Formula	System	Functional	Remark	Bader charge of the reacting O atom at the transition state [e]	Bader charge of the reacting H atom at the transition state [e]	Bader charge of the reacting Si atom at the transition state [e]	Bader charge of the reacting Cl atom at the transition state [e]
a-SiO2 (4.1 OH/nm²)	reaction O-H* + SiH3Cl → O-SiH3* + HCl (first ligand exchange), lateral cell size 1.45 nm²	r2SCAN+rVV10	one patch of a glass that a learned potential made; charges from the smooth valence density	-1.53	0.70	2.70	-0.75